Compound & Space group & Case & Method & Work function [eV] \\
\hline
Bi1 La2 Pd2(2 0 1) & P4/mbm & terminated by Pd over La & r2SCAN+rVV10 & 3.30 \\
BaMgGe & P4/nmm & (101) surface, ending in Ba over Mg & r2SCAN & 1.83 \\
C1 Ta2(1 0 0) & Pnnm & terminated by C over 2 Ta & r2SCAN & 5.56 \\
ordered ZrCuSiAs0.5P0.5(1 0 1) & P4mm & terminated by a half layer of As over P & r2SCAN & 5.36 \\
B1 Hf1 Rh3(1 1 1) & Pm-3m & terminated by a half layer of B over HfRh3 & r2SCAN & 5.04 \\
MgPtNbO6 & P42nm & (001) surface, ending in MgO2 over NbO2 & r2SCAN & 6.23 \\
Co1 Ni5(1 0 0) & C2/m & terminated by 2 Ni over CoNi & r2SCAN & 4.75 \\
Mo1 W1 Zr1(1 1 0) & Imma & terminated by WMo over Zr & r2SCAN & 3.86 \\
Ba2 In2 O5(0 1 0) & Pmm2 & terminated by a half layer of InO over O & r2SCAN & 4.40 \\
C15 HfZn2(1 0 0) & - & terminated by 2 Zn over Hf & r2SCAN & 4.34 \\
Mn6 Sc1 Sn6(0001) & P6/mmm & terminated by Sn over 3 Mn & r2SCAN & 4.69 \\
double perovskite La2NiIrO6(0 0 1) & - & terminated by La2O2 over 2 O & r2SCAN & 2.52 \\